Relaxed structures from a DFT study of interstitial H in amorphous Sn-Zn oxide (Sn:Zn = 2:1)

They can include metastable forms and reference structures, such as a clean host or a free molecule. Learned potentials proposed many of the starting structures, and made any amorphous part.

A periodic cell (HO95Sn38Zn19, charge +1), relaxed in r2SCAN:
153
Lattice="12.4927 0 0 0 12.4927 0 0 0 12.4927" pbc="T T T"
Sn 4.126 3.78 0.027
O 4.008 5.793 0.028
O 1.618 10.409 0.039
O 0.32 0.996 0.135
O 11.506 3.588 0.098
O 8.186 7.137 0.135
Sn 3.805 9.816 0.1
O 9.304 1.735 0.172
O 8.411 4.16 0.228
O 10.809 9.233 0.234
O 2.879 2.052 0.255
Sn 0.92 2.881 0.379
O 5.83 2.977 0.426
O 10.503 6.101 0.418
O 0.734 7.359 0.449
O 5.261 8.272 0.367
Sn 7.766 11.611 0.438
O 1.574 4.742 0.938
Sn 2.568 6.884 0.966
O 8.132 9.685 1.098
Zn 12.212 10.334 1.128
Sn 9.81 7.81 1.291
Sn 9.848 3.33 1.414
O 11.048 11.947 1.378
O 3.09 8.655 1.837
O 5.141 10.382 1.838
O 2.393 12.401 1.883
O 3.816 3.484 2.197
O 8.238 12.306 2.203
Sn 3.596 1.463 2.327
Zn 5.103 8.474 2.339
O 10.837 1.962 2.54
O 1.227 2.496 2.48
O 11.393 7.763 2.588
O 8.197 2.89 2.66
O 5.46 0.684 2.762
O 9.967 4.794 2.818
O 8.631 7.69 2.896
O 0.482 10.285 2.902
Sn 2.079 4.351 2.978
O 2.757 6.218 2.959
Zn 8.288 9.623 3.109
Sn 10.175 12.385 3.134
Zn 7.344 1.268 3.213
Zn 2.13 9.206 3.435
O 10.052 10.365 3.462
Zn 11.213 6.065 3.577
Sn 5.227 11.292 3.572
Zn 1.398 11.971 3.587
O 0.118 4.51 3.719
Sn 12.218 2.397 3.94
O 5.413 7.574 3.898
Zn 7.217 6.983 3.988
Sn 11.609 9.177 4.047
O 11.983 0.295 4.195
O 2.988 0.89 4.151
Sn 8.707 4.062 4.213
O 6.8 10.114 4.203
O 3.544 10.332 4.281
O 8.883 0.633 4.51
O 7.041 5.131 4.562
Zn 3.994 6.622 4.617
O 0.929 8.577 4.837
O 2.669 3.813 4.856
H 0.434 4.761 5.118
O 11.059 7.427 5.16
O 10.718 2.756 5.349
O 7.722 2.821 5.473
O 9.803 5.163 5.527
O 5.321 11.893 5.469
O 0.874 1.961 5.604
O 8.056 7.953 5.551
O 1.518 11.511 5.632
O 5.025 2.327 5.74
Sn 2.996 1.942 5.84
O 11.487 10.238 5.784
Zn 0.384 7.035 5.947
Sn 6.056 4.02 5.978
O 4.571 5.32 6.039
O 2.555 6.842 6.046
O 0.477 5.007 6.116
Sn 6.995 9.548 6.154
Sn 3.554 10.992 6.207
Sn 0.042 0.21 6.342
Sn 9.094 1.504 6.333
Sn 9.558 6.977 6.483
Zn 5.892 0.813 6.627
Sn 2.642 4.846 6.644
Zn 0.753 9.782 6.635
O 8.435 10.777 6.732
O 10.59 0.243 6.916
Sn 11.114 4.117 6.876
O 5.102 9.742 6.933
O 3.549 0.347 7.095
O 2.548 9.642 7.379
Sn 10.326 10.47 7.377
O 7.592 0.843 7.481
O 2.899 3.075 7.572
O 9.418 3.161 7.637
O 10.972 5.976 7.659
O 8.246 6.075 7.8
O 0.557 7.827 7.842
O 6.336 3.867 7.942
Sn 2.568 7.665 7.916
O 10.1 8.447 7.872
O 0.916 0.893 8.049
O 12.248 11.031 8.05
O 7.051 8.682 8.06
O 12.226 3.415 8.317
O 2.34 5.66 8.463
Zn 7.983 11.741 8.543
Sn 8.133 4.193 8.85
Zn 2.827 0.887 8.861
O 4.155 7.723 9.021
Sn 5.361 9.374 9.003
O 6.243 11.249 9.119
Sn 11.578 7.147 9.174
O 9.736 11.083 9.177
Sn 8.006 7.472 9.319
Zn 5.357 2.872 9.427
Sn 12.479 12.433 9.517
Zn 2.344 4.117 9.634
O 4.572 1.106 9.73
O 7.26 2.78 10.062
O 9.804 6.945 10.136
Sn 11.678 3.544 10.189
O 9.754 4.131 10.245
O 7.514 5.623 10.243
O 11.943 8.799 10.275
O 1.82 0.051 10.361
O 11.28 1.437 10.351
O 12.253 5.62 10.373
O 6.207 7.963 10.404
O 4.211 10.251 10.433
O 4.059 3.881 10.514
O 8.482 9.093 10.626
Sn 5.31 12.045 10.748
O 1.09 3.266 10.856
Sn 10.282 9.983 10.868
Zn 4.475 7.083 11.003
O 11.807 11.396 11.125
Sn 9.094 5.637 11.546
Zn 0.938 8.761 11.557
O 2.896 8.133 11.682
O 9.311 11.652 11.702
O 6.79 0.593 11.884
O 6.393 10.625 11.862
Sn 7.472 2.491 11.981
Sn 10.834 0.467 12.145
Sn 7.069 8.72 12.116
Zn 12.313 5.815 12.336
O 3.992 11.905 12.332
Sn 2.031 12.406 12.349

A periodic cell (HO95Sn38Zn19, charge +1), relaxed in HSE06:
153
Lattice="12.4927 0 0 0 12.4927 0 0 0 12.4927" pbc="T T T"
Sn 4.118 3.774 0.045
O 4 5.784 0.033
O 1.618 10.413 0.042
O 0.325 0.997 0.122
O 11.511 3.604 0.137
O 8.18 7.158 0.121
Sn 3.786 9.807 0.103
O 9.316 1.746 0.169
O 8.43 4.157 0.224
O 10.793 9.244 0.234
O 2.875 2.052 0.258
O 5.263 8.293 0.343
Sn 0.918 2.875 0.385
O 5.839 3.006 0.405
O 10.48 6.125 0.413
O 0.744 7.316 0.438
Sn 7.794 11.626 0.431
O 1.608 4.709 0.942
Sn 2.565 6.861 0.966
O 8.131 9.703 1.089
Zn 12.184 10.352 1.148
Sn 9.792 7.826 1.285
Sn 9.85 3.331 1.424
O 11.044 11.98 1.378
O 3.072 8.629 1.829
O 5.097 10.367 1.851
O 2.384 12.413 1.876
O 3.814 3.451 2.199
O 8.253 12.307 2.195
Sn 3.597 1.446 2.327
Zn 5.082 8.455 2.32
O 1.207 2.496 2.479
O 10.825 1.979 2.566
O 11.362 7.779 2.587
O 8.194 2.901 2.661
O 5.446 0.655 2.759
O 9.957 4.788 2.828
O 2.761 6.184 2.943
O 8.605 7.715 2.872
O 0.468 10.282 2.914
Sn 2.079 4.328 2.975
Zn 8.29 9.65 3.11
Sn 10.184 12.398 3.14
Zn 7.348 1.267 3.187
Zn 2.118 9.205 3.434
O 10.066 10.383 3.463
Zn 11.213 6.065 3.564
Sn 5.214 11.27 3.572
Zn 1.378 11.984 3.591
O 0.126 4.501 3.721
Sn 12.218 2.404 3.948
O 5.406 7.555 3.876
Zn 7.212 6.985 3.987
O 2.984 0.905 4.144
Sn 11.601 9.17 4.053
O 11.978 0.309 4.194
Sn 8.69 4.072 4.21
O 6.792 10.117 4.226
O 3.533 10.335 4.289
O 8.897 0.65 4.503
O 7.032 5.125 4.571
Zn 4.004 6.58 4.602
O 0.91 8.56 4.831
O 2.668 3.813 4.85
H 0.44 4.76 5.129
O 11.046 7.411 5.152
O 10.741 2.757 5.374
O 5.282 11.913 5.444
O 7.739 2.833 5.48
O 9.783 5.153 5.539
O 0.886 1.95 5.59
O 8.054 7.94 5.562
O 1.497 11.515 5.636
O 5.037 2.333 5.738
Sn 3.007 1.943 5.83
O 11.474 10.2 5.794
Sn 6.064 4.017 5.992
O 4.572 5.296 6.04
O 2.561 6.825 6.049
Zn 0.37 7.033 5.968
O 0.477 5 6.118
Sn 7.008 9.532 6.166
Sn 3.551 10.998 6.202
Sn 9.127 1.519 6.321
Sn 0.054 0.232 6.352
Zn 5.956 0.818 6.548
Sn 9.56 6.973 6.486
Sn 2.643 4.837 6.639
Zn 0.758 9.791 6.622
O 8.448 10.744 6.742
O 10.604 0.242 6.891
Sn 11.105 4.128 6.879
O 5.132 9.79 6.946
O 3.502 0.338 7.076
O 2.563 9.623 7.339
O 7.629 0.832 7.442
Sn 10.338 10.462 7.383
O 2.901 3.071 7.537
O 9.419 3.172 7.641
O 10.985 5.988 7.645
O 8.267 6.079 7.817
O 6.355 3.864 7.945
Sn 2.578 7.657 7.899
O 0.574 7.815 7.865
O 10.115 8.441 7.863
O 0.897 0.901 8.061
O 7.043 8.659 8.059
O 12.246 11.042 8.051
O 12.202 3.427 8.318
O 2.37 5.658 8.453
Zn 7.99 11.74 8.529
Zn 2.839 0.857 8.863
Sn 8.14 4.199 8.855
O 4.145 7.755 9.017
Sn 5.372 9.38 9.002
Sn 11.565 7.154 9.169
O 9.745 11.069 9.173
O 6.273 11.231 9.157
Sn 8.004 7.47 9.325
Zn 5.362 2.862 9.457
Sn 12.479 12.435 9.52
O 4.589 1.075 9.737
Zn 2.342 4.154 9.667
O 7.271 2.796 10.075
O 9.794 6.94 10.127
Sn 11.671 3.552 10.181
O 7.521 5.626 10.241
O 9.757 4.141 10.253
O 11.924 8.79 10.284
O 1.811 0.046 10.366
O 11.292 1.444 10.357
O 12.233 5.626 10.357
O 6.219 7.975 10.401
O 4.24 10.242 10.444
O 4.044 3.853 10.541
O 8.494 9.091 10.627
Sn 5.322 12.031 10.765
O 1.064 3.295 10.872
Sn 10.284 9.987 10.866
Zn 4.483 7.112 11.02
O 11.798 11.406 11.114
Sn 9.085 5.647 11.548
Zn 0.93 8.75 11.572
O 2.892 8.135 11.695
O 9.326 11.662 11.697
O 6.8 0.604 11.899
O 6.412 10.647 11.882
Sn 7.479 2.5 11.985
Sn 10.839 0.476 12.138
Sn 7.072 8.743 12.108
Zn 12.284 5.799 12.326
O 3.98 11.882 12.325
Sn 2.031 12.402 12.348

A periodic cell (HO95Sn38Zn19, charge -1), relaxed in r2SCAN:
153
Lattice="12.4927 0 0 0 12.4927 0 0 0 12.4927" pbc="T T T"
O 4.264 5.897 0.042
O 1.65 10.435 0.021
O 0.377 1.001 0.141
Sn 4.02 3.849 0.107
O 8.182 7.188 0.111
Sn 3.792 9.838 0.104
O 8.374 4.156 0.212
O 8.957 1.565 0.34
O 2.877 2.004 0.314
O 5.308 8.37 0.339
O 10.851 9.251 0.252
Sn 0.804 2.956 0.444
O 5.745 3.042 0.448
O 10.476 6.097 0.382
Sn 7.825 11.768 0.399
O 0.835 7.261 0.458
O 2.185 4.59 0.828
H 12.399 4.512 0.897
Sn 2.696 6.834 0.946
O 8.205 9.785 1.023
Zn 12.206 10.468 1.099
Sn 9.812 7.822 1.279
Sn 9.7 3.224 1.443
O 10.998 12.043 1.351
O 3.111 8.632 1.827
O 5.12 10.395 1.843
O 2.432 12.327 1.896
Sn 3.599 1.423 2.326
Zn 5.128 8.486 2.322
O 8.19 12.198 2.295
O 3.92 3.393 2.382
O 1.259 2.461 2.484
O 10.785 1.979 2.617
O 11.376 7.71 2.582
O 8.096 2.896 2.724
O 5.475 0.657 2.775
O 9.92 4.767 2.778
O 8.581 7.781 2.844
O 0.473 10.274 2.873
Sn 2.168 4.307 3.019
O 2.794 6.194 2.967
Zn 8.286 9.747 3.015
Sn 10.188 12.409 3.159
Zn 7.338 1.226 3.262
Zn 2.135 9.191 3.407
O 10.086 10.381 3.445
O 0.146 4.495 3.534
Zn 11.302 5.971 3.538
Sn 5.224 11.287 3.582
Zn 1.408 11.957 3.583
Sn 12.248 2.466 3.95
O 5.404 7.55 3.872
Zn 7.228 7.027 3.975
Sn 11.613 9.149 4.027
O 12.009 0.309 4.179
O 3.023 0.819 4.166
Sn 8.685 4.103 4.23
O 6.798 10.09 4.178
O 3.557 10.303 4.29
O 8.897 0.659 4.545
O 7.028 5.173 4.588
Zn 4.009 6.597 4.654
O 0.938 8.548 4.804
O 2.691 3.76 4.885
O 11.072 7.431 5.153
O 10.775 2.755 5.384
O 7.751 2.874 5.529
O 9.848 5.172 5.493
O 8.075 7.96 5.543
O 5.362 11.856 5.495
O 0.909 1.938 5.592
O 1.513 11.466 5.625
O 5.074 2.284 5.743
Sn 3.039 1.914 5.826
O 11.496 10.217 5.771
Zn 0.428 6.942 5.854
Sn 6.026 4.024 5.98
O 4.511 5.274 6.059
O 2.575 6.834 6.066
Sn 7.012 9.56 6.132
O 0.51 5.027 6.182
Sn 3.553 10.97 6.21
Sn 0.061 0.205 6.308
Sn 9.148 1.557 6.361
Sn 9.58 6.971 6.466
Zn 0.75 9.727 6.64
Zn 5.933 0.782 6.655
Sn 2.507 4.796 6.66
O 8.451 10.789 6.713
Sn 11.257 4.162 6.839
O 10.615 0.224 6.896
O 5.104 9.694 6.902
O 3.555 0.314 7.09
O 2.556 9.622 7.386
Sn 10.341 10.468 7.366
O 7.644 0.864 7.497
O 2.913 3.016 7.566
O 9.485 3.206 7.646
O 10.93 5.967 7.694
O 8.234 6.101 7.774
O 0.564 7.818 7.834
O 6.318 3.901 7.942
Sn 2.58 7.639 7.924
O 10.086 8.447 7.876
O 0.907 0.846 8.03
O 7.085 8.719 8.043
O 12.26 10.959 8.068
O 12.266 3.398 8.336
O 2.365 5.654 8.502
Zn 8.011 11.747 8.544
Zn 2.812 0.988 8.824
Sn 8.132 4.219 8.815
O 4.185 7.722 9.016
Sn 5.376 9.385 8.972
O 6.236 11.282 9.049
Sn 11.594 7.151 9.173
O 9.762 11.097 9.163
Sn 8.058 7.517 9.294
Zn 5.28 2.959 9.45
Sn 0.019 12.369 9.516
O 4.571 1.141 9.687
Zn 2.228 4.227 9.768
O 7.206 2.844 10.053
O 9.816 6.937 10.136
O 11.244 1.361 10.22
Sn 11.599 3.455 10.161
O 9.716 4.137 10.239
O 7.506 5.662 10.211
O 1.852 0.079 10.341
O 11.966 8.785 10.312
O 12.244 5.595 10.361
O 6.264 8.03 10.381
O 4.238 10.261 10.403
O 3.953 3.893 10.574
O 8.551 9.13 10.608
Sn 5.298 12.063 10.699
O 0.985 3.278 10.922
Sn 10.326 10.049 10.896
Zn 4.562 7.125 11.001
O 11.842 11.428 11.178
Sn 9.05 5.647 11.539
Zn 0.961 8.743 11.614
O 2.93 8.142 11.672
O 9.36 11.757 11.652
O 6.685 0.641 11.838
O 6.476 10.713 11.811
Sn 7.34 2.535 11.973
Sn 10.839 0.666 12.144
Sn 7.115 8.821 12.089
Zn 12.291 5.846 12.298
O 4.017 11.904 12.308
Sn 2.079 12.473 12.344
O 11.137 2.861 12.421

A periodic cell (HO95Sn38Zn19, charge -1), relaxed in HSE06:
153
Lattice="12.4927 0 0 0 12.4927 0 0 0 12.4927" pbc="T T T"
O 4.224 5.888 0.032
O 1.655 10.437 0.028
O 0.389 0.996 0.122
Sn 4.004 3.837 0.107
O 8.184 7.205 0.099
Sn 3.783 9.831 0.109
O 8.396 4.151 0.207
O 8.944 1.569 0.343
O 2.884 1.984 0.317
O 5.312 8.384 0.32
O 10.832 9.265 0.254
Sn 0.798 2.942 0.442
O 5.75 3.087 0.424
O 10.466 6.122 0.381
O 0.845 7.242 0.441
Sn 7.844 11.781 0.397
O 2.173 4.557 0.823
H 12.386 4.491 0.896
Sn 2.689 6.826 0.944
O 8.202 9.798 1.018
Zn 12.177 10.48 1.121
Sn 9.799 7.838 1.274
O 10.999 12.078 1.362
Sn 9.692 3.211 1.455
O 3.101 8.614 1.822
O 5.091 10.38 1.857
O 2.424 12.334 1.894
Sn 3.598 1.407 2.322
Zn 5.115 8.468 2.305
O 8.202 12.201 2.289
O 3.904 3.368 2.366
O 1.231 2.462 2.474
O 11.35 7.726 2.584
O 10.764 1.99 2.653
O 8.088 2.905 2.73
O 5.461 0.632 2.773
O 9.911 4.753 2.787
O 8.562 7.799 2.824
O 2.792 6.161 2.939
O 0.459 10.273 2.887
Sn 2.159 4.285 3.004
Zn 8.289 9.767 3.019
Zn 7.339 1.224 3.24
Sn 10.194 12.42 3.172
Zn 2.123 9.198 3.406
O 0.15 4.487 3.539
Zn 11.297 5.97 3.521
O 10.098 10.396 3.45
Sn 5.218 11.268 3.582
Zn 1.388 11.975 3.586
O 5.401 7.534 3.853
Sn 12.245 2.473 3.955
Zn 7.227 7.027 3.975
Sn 11.607 9.143 4.036
O 12.003 0.324 4.184
O 3.011 0.845 4.158
Sn 8.674 4.108 4.232
O 6.797 10.1 4.207
O 3.548 10.312 4.297
O 8.907 0.67 4.545
O 7.025 5.165 4.598
Zn 4.017 6.559 4.633
O 0.923 8.538 4.799
O 2.686 3.767 4.869
O 11.06 7.415 5.145
O 10.796 2.758 5.41
O 7.766 2.883 5.536
O 9.831 5.162 5.508
O 5.319 11.89 5.467
O 0.916 1.939 5.579
O 8.077 7.944 5.554
O 1.493 11.475 5.632
O 5.082 2.3 5.742
Sn 3.048 1.924 5.816
O 11.483 10.181 5.784
Zn 0.417 6.948 5.879
Sn 6.036 4.028 5.996
O 4.513 5.255 6.052
O 2.582 6.824 6.062
Sn 7.032 9.541 6.146
O 0.509 5.025 6.19
Sn 3.553 10.981 6.203
Sn 0.072 0.232 6.317
Sn 9.181 1.572 6.352
Sn 9.585 6.966 6.472
Zn 6.004 0.798 6.568
Sn 2.504 4.796 6.645
Zn 0.756 9.742 6.634
O 8.466 10.757 6.728
Sn 11.254 4.175 6.843
O 10.631 0.226 6.878
O 5.141 9.753 6.915
O 3.503 0.312 7.068
O 2.576 9.607 7.344
Sn 10.356 10.46 7.377
O 7.68 0.856 7.461
O 2.909 3.027 7.529
O 9.486 3.217 7.652
O 10.947 5.982 7.683
O 8.257 6.101 7.794
O 6.341 3.899 7.945
Sn 2.591 7.633 7.905
O 0.584 7.815 7.86
O 10.099 8.443 7.869
O 0.888 0.852 8.046
O 7.078 8.69 8.043
O 12.258 10.967 8.077
O 12.246 3.406 8.337
O 2.389 5.653 8.483
Zn 8.023 11.751 8.533
Zn 2.822 0.929 8.829
Sn 8.142 4.222 8.825
O 4.179 7.754 9.005
Sn 5.391 9.391 8.971
O 6.273 11.263 9.091
Sn 11.586 7.158 9.173
O 9.774 11.088 9.164
Sn 8.057 7.511 9.305
Zn 5.287 2.938 9.471
Sn 0.012 12.371 9.522
O 4.584 1.106 9.694
Zn 2.228 4.236 9.765
O 7.216 2.856 10.068
O 9.81 6.933 10.13
O 11.254 1.369 10.234
Sn 11.596 3.459 10.153
O 9.726 4.143 10.25
O 7.521 5.661 10.214
O 1.841 0.058 10.347
O 12.229 5.604 10.347
O 11.946 8.78 10.321
O 6.276 8.037 10.379
O 4.267 10.257 10.405
O 3.937 3.859 10.584
O 8.562 9.127 10.61
Sn 5.315 12.048 10.716
O 0.96 3.302 10.932
Sn 10.326 10.055 10.897
Zn 4.564 7.154 11.014
O 11.831 11.435 11.171
Sn 9.051 5.654 11.545
Zn 0.961 8.748 11.617
O 2.931 8.156 11.68
O 9.373 11.768 11.659
O 6.494 10.728 11.831
O 6.682 0.648 11.859
Sn 7.342 2.541 11.982
Sn 10.845 0.674 12.148
Sn 7.122 8.838 12.083
Zn 12.279 5.84 12.287
O 4.01 11.877 12.302
Sn 2.083 12.464 12.345
O 11.132 2.831 12.458

A periodic cell (HO95Sn38Zn19, charge +1), relaxed in r2SCAN:
153
Lattice="12.4927 0 0 0 12.4927 0 0 0 12.4927" pbc="T T T"
Sn 4.012 3.817 0.03
O 8.152 7.137 0.138
Sn 3.821 9.844 0.103
O 1.622 10.421 0.051
O 0.286 1.021 0.216
O 9.313 1.762 0.174
O 11.536 3.699 0.159
O 10.85 9.24 0.195
O 2.829 2.001 0.308
O 8.421 4.175 0.264
Sn 0.905 2.914 0.376
O 5.735 2.969 0.361
O 10.483 6.171 0.435
O 5.255 8.312 0.429
O 0.862 7.23 0.546
Sn 7.772 11.604 0.467
O 1.997 4.604 0.779
Sn 2.788 6.906 0.896
O 8.171 9.648 1.124
Zn 12.23 10.347 1.128
Sn 9.759 7.898 1.26
Sn 9.872 3.319 1.437
O 11.005 11.898 1.385
O 3.109 8.705 1.831
O 5.199 10.428 1.873
O 2.382 12.429 1.917
O 8.218 12.322 2.222
Sn 3.691 1.42 2.327
O 3.858 3.406 2.259
Zn 5.112 8.523 2.401
O 10.797 1.869 2.547
H 0.585 6.379 2.549
O 0.94 2.859 2.574
O 11.336 7.915 2.551
O 8.205 2.924 2.676
O 5.517 0.684 2.816
O 3.177 6.182 2.815
O 10.136 4.678 2.909
O 8.648 7.607 2.911
O 0.499 10.313 2.903
Sn 2.198 4.453 2.962
Sn 10.123 12.351 3.138
O 0.486 5.667 3.208
Zn 8.285 9.536 3.169
Zn 7.374 1.301 3.283
Zn 2.14 9.21 3.429
O 10.004 10.366 3.529
Zn 11.017 6.238 3.583
Sn 5.273 11.293 3.621
Zn 1.472 11.929 3.635
Sn 12.165 2.19 3.994
Zn 7.217 6.967 4.028
O 5.463 7.701 4.006
O 2.964 0.913 4.137
Sn 11.616 9.248 4.061
O 11.948 0.179 4.222
O 6.856 10.163 4.249
Sn 8.738 4.057 4.251
O 3.554 10.351 4.281
O 8.883 0.642 4.547
O 7.047 5.121 4.585
Zn 4.096 6.614 4.654
O 2.599 3.771 4.808
O 0.925 8.586 4.813
O 11.018 7.524 5.162
O 10.713 2.807 5.287
O 7.717 2.817 5.486
O 9.816 5.221 5.507
O 5.319 11.894 5.511
O 0.843 1.869 5.628
O 8.072 7.976 5.564
O 1.543 11.471 5.649
Zn 0.42 6.904 5.69
Sn 2.988 1.929 5.844
O 5.017 2.306 5.764
O 11.526 10.303 5.816
Sn 6.029 4.013 5.993
O 0.438 4.976 5.984
O 4.497 5.25 6.019
O 2.559 6.838 5.981
Sn 6.999 9.55 6.183
Sn 3.548 10.976 6.225
Sn 0.051 0.1 6.408
Sn 9.09 1.521 6.375
Sn 9.565 6.999 6.507
Sn 2.458 4.825 6.563
Zn 5.872 0.809 6.693
Zn 0.736 9.668 6.681
Sn 11.228 4.173 6.803
O 8.432 10.792 6.762
O 10.588 0.261 6.943
O 5.105 9.742 6.951
O 3.544 0.339 7.111
O 2.556 9.616 7.387
Sn 10.32 10.489 7.392
O 7.59 0.863 7.527
O 2.831 3.082 7.536
O 9.473 3.206 7.602
O 10.941 5.974 7.681
O 8.235 6.099 7.805
O 0.549 7.827 7.775
Sn 2.558 7.62 7.863
O 10.117 8.473 7.894
O 6.351 3.87 7.953
O 0.935 0.879 8.075
O 7.058 8.696 8.084
O 12.252 11.047 8.079
O 12.257 3.421 8.294
O 2.311 5.647 8.417
Zn 7.984 11.752 8.573
Sn 8.162 4.203 8.837
Zn 2.84 0.88 8.883
O 4.15 7.719 8.982
Sn 5.352 9.384 9.011
Sn 11.597 7.172 9.143
O 6.247 11.253 9.145
O 9.741 11.094 9.196
Sn 8.015 7.481 9.338
Zn 5.366 2.907 9.478
Zn 2.309 4.056 9.543
Sn 12.487 12.46 9.555
O 4.596 1.109 9.725
O 7.274 2.808 10.084
Sn 11.677 3.559 10.148
O 9.822 6.958 10.145
O 7.525 5.631 10.245
O 9.76 4.137 10.262
O 12.261 5.638 10.35
O 11.987 8.788 10.293
O 1.822 0.086 10.406
O 11.277 1.453 10.377
O 6.192 7.979 10.409
O 3.977 3.84 10.503
O 4.219 10.272 10.453
O 8.483 9.095 10.651
O 1.059 3.247 10.843
Sn 5.323 12.066 10.771
Zn 4.468 7.029 10.86
Sn 10.296 9.986 10.862
O 11.808 11.412 11.142
Sn 9.092 5.647 11.559
Zn 0.952 8.719 11.621
O 2.923 8.15 11.66
O 9.301 11.649 11.713
O 6.802 0.601 11.916
O 6.4 10.629 11.892
Sn 7.441 2.523 12.013
Sn 7.043 8.716 12.126
Sn 10.82 0.463 12.17
Zn 12.26 5.896 12.28
O 4.199 5.838 12.411
O 3.999 11.923 12.362
Sn 2.026 12.438 12.389

A periodic cell (HO95Sn38Zn19, charge +1), relaxed in HSE06:
153
Lattice="12.4927 0 0 0 12.4927 0 0 0 12.4927" pbc="T T T"
Sn 4.006 3.805 0.039
O 8.148 7.159 0.122
Sn 3.803 9.833 0.109
O 1.619 10.425 0.06
O 0.291 1.018 0.204
O 9.324 1.771 0.178
O 11.546 3.71 0.211
O 10.829 9.253 0.199
O 2.824 1.987 0.31
O 5.752 3.014 0.338
O 8.443 4.171 0.257
Sn 0.903 2.903 0.378
O 10.462 6.193 0.425
O 5.257 8.33 0.397
O 0.864 7.19 0.525
Sn 7.803 11.623 0.457
O 2.011 4.563 0.782
Sn 2.775 6.89 0.892
O 8.172 9.671 1.108
Zn 12.203 10.365 1.147
Sn 9.742 7.909 1.257
O 10.997 11.932 1.384
Sn 9.873 3.323 1.451
O 3.094 8.677 1.822
O 5.155 10.405 1.888
O 2.374 12.434 1.921
O 8.23 12.316 2.219
Sn 3.68 1.403 2.341
O 3.854 3.374 2.254
Zn 5.097 8.497 2.376
H 0.593 6.337 2.511
O 10.79 1.889 2.574
O 0.937 2.843 2.583
O 11.306 7.922 2.553
O 8.202 2.932 2.679
O 5.497 0.654 2.813
O 3.162 6.152 2.795
O 10.095 4.697 2.91
O 8.606 7.654 2.882
O 0.483 10.301 2.916
Sn 2.199 4.426 2.953
Sn 10.133 12.364 3.144
O 0.484 5.628 3.163
Zn 8.282 9.582 3.162
Zn 7.375 1.296 3.251
Zn 2.128 9.205 3.43
O 10.017 10.384 3.526
Zn 11.046 6.226 3.567
Sn 5.255 11.269 3.621
Zn 1.446 11.931 3.645
Sn 12.172 2.181 4.003
Zn 7.214 6.971 4.025
O 5.453 7.678 3.98
O 2.955 0.927 4.143
Sn 11.603 9.236 4.068
O 11.949 0.185 4.215
Sn 8.716 4.07 4.249
O 6.839 10.161 4.274
O 3.538 10.352 4.294
O 8.897 0.663 4.54
O 7.036 5.118 4.593
Zn 4.099 6.582 4.639
O 2.592 3.776 4.802
O 0.905 8.569 4.81
O 11.004 7.503 5.152
O 10.744 2.811 5.302
O 7.733 2.833 5.497
O 9.797 5.206 5.524
O 5.273 11.923 5.483
O 0.854 1.856 5.623
O 8.067 7.959 5.578
Zn 0.401 6.919 5.749
O 1.521 11.47 5.662
Sn 2.999 1.934 5.844
O 5.027 2.318 5.766
O 11.511 10.261 5.825
Sn 6.034 4.017 6.008
O 0.44 4.983 5.994
O 4.496 5.232 6.015
O 2.567 6.832 5.99
Sn 7.014 9.533 6.195
Sn 3.545 10.987 6.223
Sn 0.069 0.123 6.437
Sn 9.127 1.542 6.36
Sn 9.567 6.993 6.509
Zn 5.952 0.819 6.598
Sn 2.455 4.826 6.555
Zn 0.749 9.678 6.661
Sn 11.226 4.186 6.799
O 8.447 10.759 6.772
O 10.605 0.264 6.915
O 5.139 9.8 6.966
O 3.49 0.333 7.098
O 2.576 9.602 7.354
Sn 10.334 10.479 7.395
O 7.633 0.851 7.483
O 2.829 3.092 7.506
O 9.479 3.215 7.606
O 10.959 5.99 7.665
O 8.258 6.1 7.822
O 0.568 7.827 7.804
Sn 2.571 7.618 7.856
O 10.129 8.467 7.883
O 6.372 3.87 7.955
O 0.923 0.896 8.103
O 7.049 8.67 8.082
O 12.252 11.072 8.075
O 12.237 3.431 8.287
O 2.336 5.649 8.406
Zn 7.995 11.753 8.559
Sn 8.171 4.207 8.841
Zn 2.856 0.837 8.896
O 4.144 7.752 8.984
Sn 5.367 9.393 9.011
Sn 11.584 7.179 9.142
O 9.756 11.079 9.19
O 6.285 11.234 9.19
Sn 8.014 7.479 9.343
Zn 5.374 2.889 9.505
Zn 2.312 4.082 9.561
Sn 12.49 12.463 9.567
O 4.613 1.075 9.741
O 7.288 2.821 10.093
Sn 11.671 3.569 10.13
O 9.812 6.953 10.135
O 7.535 5.632 10.242
O 9.767 4.147 10.266
O 12.24 5.644 10.338
O 11.964 8.783 10.302
O 1.815 0.072 10.42
O 11.29 1.461 10.385
O 6.208 7.992 10.405
O 3.963 3.8 10.523
O 4.25 10.262 10.463
O 8.495 9.096 10.649
Sn 5.338 12.049 10.792
O 1.031 3.277 10.856
Zn 4.477 7.068 10.883
Sn 10.296 9.991 10.863
O 11.798 11.421 11.136
Sn 9.084 5.657 11.56
Zn 0.943 8.716 11.631
O 2.914 8.157 11.673
O 9.315 11.666 11.702
O 6.811 0.617 11.936
O 6.419 10.653 11.917
Sn 7.452 2.534 12.015
Sn 7.05 8.742 12.116
Sn 10.825 0.476 12.164
Zn 12.234 5.865 12.279
O 4.167 5.829 12.403
O 3.99 11.895 12.359
Sn 2.03 12.434 12.397
